When Ni2Si2Y3 (Immm) is calculated with DFT-r2SCAN, the shear modulus is 48 GPa and the Young's modulus is 124 GPa.